Computed values

When K3SiNO3F6 [P63/mmc] is calculated with DFT-r2SCAN, the static dielectric constant is 5.8.
We ran DFT-r2SCAN on cobalt phosphoselenide (CoPSe) [Pbca] and found that its static dielectric constant is 22.4.
When ordered Mg0.5Zn0.5Se [Cm] is calculated with r²SCAN and r²SCAN+rVV10, the static dielectric constant is 7.9.
We ran r²SCAN and r²SCAN+rVV10 on InYSe2 [R-3m] and found that its static dielectric constant is 29.8.